First-principles data

## Bi4In4K3 (11-3) (#12)
r²SCAN+rVV10 results
surface energy: 0.4 J/m²